r2SCAN+U predicts that NiScAsO6 (space group P312, #149) has a mass per unit volume of 5.06 g/cm^3 and an energy relative to competing phases of 53 meV/atom.

DFT-r2SCAN gives Al4CO4 (space group I-4, #82) a mass per unit volume of 2.91 g/cm^3, an energy relative to competing phases of 73 meV/atom and a cohesive energy of the solid of 6.14 eV/atom.

DFT-PBE gives the thulium phosphide TmP (space group Fm-3m, #225) a formation energy from the elements of -1.6 eV/atom.

DFT-HSE06 predicts that the sodium lithium aluminum antimonide NaLiAlSb (space group F-43m, #216) has a volume of 22 Å^3/atom.